First-principles data

According to v2-sregTM, InAl4P4As [#82] has a direction-averaged hole mass m_h (harmonic mean) of 0.330 m_0.